According to r²SCAN, Zr_Al at the (110) APB in cubic AlRh in Pm$\bar{3}$m, no. 221 (fault vector 1/2[1$\bar{1}$1], slid laterally off the ideal configuration) has a zirconium Bader net charge at the nearest site to the fault plane of 1.66 e, a nearest-neighbour distance of Zr at the site closest to the fault plane of 2.59 Å, a Q$_{Bader}$(Zr), far from the fault of 1.69 e, a Zr nearest-neighbour distance far from the fault plane of 2.641 Å and a ΔV$_{rel}$ at a site remote from the fault plane of 9.8 Å^3.